Simulation summary

When a (001)-oriented surface of perovskite NaOsO₃ (10.6 Å film) is calculated with GGA-PBEsol, the work function Φ is 4.68 eV. When a (100)-oriented surface of Nb₅Sn (space group Cmmm) (6.9 Å film) is calculated with AM05, the work function Φ is 4.20 eV. When the (11-20) surface of ScPtSn (space group P63mc) (9.0 Å film) is calculated with r²SCAN, the work function Φ is 4.37 eV. When a (110)-oriented surface of Nb₂Rh₂InSb (space group I4̄2d) (4.3 Å film) is calculated with r²SCAN, the work function Φ is 4.30 eV. When the (100) surface of Pd3Se2 (space group Cmcm) (5.4 Å film) is calculated with r2SCAN+SOC, the work function Φ is 4.93 eV. We ran HSE on a (100) film of HfAu₄Ga (about 7 Å thick ({110} on the underlying tetragonal axes), with Ni for the outermost Au) and found that its work function Φ is 4.07 eV. We ran r²SCAN on a sheet of RhMn3Te8 (space group R-3m) (2 layers) and found that its work function Φ is 4.99 eV. When the (110) surface of RhCu5 (space group P4/mmm) (7.3 Å film) is calculated with r2SCAN+rVV10, the work function Φ is 4.83 eV. When a (010)-oriented surface of Au₈Ag₃Al₂ (space group Cmmm) (22.4 Å film) is calculated with GGA-PBEsol, the work function Φ is 4.34 eV. We ran optB88-vdW on a (100)-oriented surface of W₅Mo (space group C2/m) (4.7 Å film) and found that its work function Φ is 4.46 eV. When the (010) surface of PtAg (space group Pmmn) (11.8 Å film) is calculated with r²SCAN (remark: doubtful: the cells may differ in a second way, such as a distortion that only some of them made, so their differences needn't come from the stated change), the work function Φ is 4.93 eV. When a (110)-oriented surface of Ca₃Au₄Ge₂ (space group C2/m) (8.2 Å film) is calculated with GGA-PBEsol, the work function Φ is 3.45 eV. We ran optPBE-vdW on a (110)-oriented surface of Hf₂Nb₂Zn (space group I4/mmm) (4.7 Å film) and found that its work function Φ is 4.51 eV. When a (111) film of K2TcCl6 (about 11 Å thick, with Rb for the outermost K) is calculated with GGA-PBEsol, the work function Φ is 5.04 eV. When a (100)-oriented surface of MgZr₃N₄ (space group I4/mmm) (9.0 Å film) is calculated with HISS (remark: doubtful), the work function Φ is 1.90 eV. We ran r²SCAN on a (001)-oriented surface of NiSb₂ (space group Pa3̄) (12.4 Å film) and found that its work function Φ is 4.05 eV.